DFT results

Formula & Symmetry & Case & Method & Result \\
\hline
Hg4SeTe4Zn & I-4 & neutral Te self-interstitial (Te_i), 30-atom simulation cell, with respect to the elemental phases & r2SCAN & formation enthalpy 1.61 eV \\
Au5Zn2Ga2 & - & (001) film, about 10 Å thick (on the ordered crystal's own axes), with Pt for the outermost Au & LDA & theoretical VBM–CBM gap 0.00 eV \\
AlGaLa4Ru4 & C2 & - & HSE06 & density of electronic states g(E) within roughly 0.4 eV on either side of the Fermi level 0.379 states/eV per atom; enthalpy of mixing ΔH_mix from the C2/c end members La2Ru2Al and La2Ru2Ga -0.014 meV atom⁻¹ \\
HgBiAs & R3m & (11-20) surface, 8.0 Å film & HSE06 & theoretical smallest valence-to-conduction band gap at the same k-point 1.177 eV \\